compound; symmetry; system; functional; result
CdNi₃N; Pm3̄m; +3% isotropic strain within the (001) plane; PBEsol; "density of states within about 0.2 eV of the Fermi level 0.682 states/eV per atom; Drude plasma energy (mean over directions) 3.275 eV; Drude plasma energy (in the basal plane) 3.154 eV; Drude plasma energy (along c) 3.505 eV; resistivity times mean free path, ρλ (mean over directions) 14.29 10⁻¹⁶ Ω m²; resistivity times mean free path, ρλ (in the basal plane) 15.89 10⁻¹⁶ Ω m²"
AgW₃; Cmmm; -; PBE; volume 16.5 Å³/atom